DFT results

Within PBE+D3, GdRh2Si2 [I4/mmm] (remark: in its own antiferromagnetic order) is found to have a magnetic moment of 0.00 μB per atom.
tetragonal Cr5Si3 was studied in vdW-DF2, where its magnetic moment equals 0.00 μB per atom.
spinel LiTi2O4 [Fd-3m] was studied in vdW-DF2, where its magnetic moment equals 0.00 μB per atom.
ilmenite cobalt titanate was studied in HSE06 (remark: in its own antiferromagnetic order), where its magnetic moment equals 0.00 μB per atom.
Within PBE, rock-salt niobium carbide [Fm-3m, No. 225] is found to have a magnetic moment of 0.00 μB per atom.
Within B3LYP, CuAl2O4 [Fd-3m] (remark: in its own antiferromagnetic order) is found to have a magnetic moment of 0.00 μB per atom.
monoclinic nickel tungstate was studied in RPBE (remark: in its own antiferromagnetic order), where its magnetic moment equals 0.00 μB per atom.
chalcopyrite manganese germanium diarsenide was studied in r²SCAN+rVV10 (remark: in its own antiferromagnetic order), where its magnetic moment equals 0.00 μB per atom.
tetragonal platinum manganese [P4/mmm, No. 123] was studied in r²SCAN0 (remark: in its own antiferromagnetic order), where its magnetic moment equals 0.00 μB per atom.
fluorite TbO2 [Fm-3m] (4f electrons in the valence) was studied in PBE0 (remark: in its own antiferromagnetic order), where its magnetic moment equals 0.00 μB per atom.
Within PBE, Cr3C2 [Pnma] is found to have a magnetic moment of 0.00 μB per atom.
chalcopyrite AgFeSe2 was studied in HSEsol (remark: in its own antiferromagnetic order), where its magnetic moment equals 0.00 μB per atom.
Nb3Ir [Pm-3n] was studied in rev-vdW-DF2, where its magnetic moment equals 0.00 μB per atom.
monoclinic KYbSiS4 [P21, No. 4] was studied in LDA (remark: in its own antiferromagnetic order), where its magnetic moment equals 0.00 μB per atom.
Within AM05, Fe2B2O5 [P-1] (remark: in its own antiferromagnetic order) is found to have a magnetic moment of 0.00 μB per atom.
Heusler Pd2TiSn [Fm-3m, No. 225] was studied in LDA, where its magnetic moment equals 0.00 μB per atom.